the intermediate in the aqueous cleavage of the Si-B bond of SiH2(OH)-BH3⁻ (a cluster model of boron-doped silicon) by acid hydrolysis with H3O⁺, 3 further explicit waters, etchant at 1 mol/L, direct path with no adduct; at this point: with the bond whole by B3LYP-D4/C-PCM -> silicon–boron separation along the bond to the leaving group 2.225 angstrom